PBEsol predicts that Ag<sub>2</sub>InScO<sub>4</sub> (No. 164) has a theoretical minimum vertical band gap of 1.515 eV.
HSE06@PBE predicts that K<sub>3</sub>Cl<sub>2</sub>Br (No. 139) (ε_[110] = +3%, uniaxial) has a theoretical minimum vertical band gap of 5.896 eV.
HSE06@PBE predicts that HfSiC<sub>2</sub> (No. 156) (ε_[0001] = +2%, uniaxial) has a theoretical minimum vertical band gap of 1.842 eV.
HSE06 predicts that Ge<sub>5</sub>Si (No. 156) has a theoretical minimum vertical band gap of 1.058 eV.
GLLB-SC predicts that cubic perovskite cesium lead bromide (+4.5% shear deformation between [110] and [001]) has a theoretical minimum vertical band gap of 2.675 eV.
PBEsol gives HfSn3O8 (Fmm2) (at 3 GPa) a theoretical minimum vertical band gap of 2.796 eV.
PBE0@PBE gives a two-dimensional crystal of GeSb<sub>2</sub>S<sub>4</sub> a theoretical minimum vertical band gap of 1.344 eV.
PBE predicts that a two-dimensional crystal of tungsten disulfide (WS<sub>2</sub>) has a theoretical minimum vertical band gap of 1.948 eV.